Q: What does PBEsol give for Ce-doped m-HfO$_{2}$ (P21/c), 6.25 cat% Ce (in-plane lattice fixed to the polar phase's (001) plane at -3% biaxial strain, most stable orientation of this phase, one Hf$_{30}$Ce$_{2}$O$_{64}$ special quasirandom structure) (remark: not checked against measurements)?
A: The computed band gap (counting any defect levels) is 2.36 eV.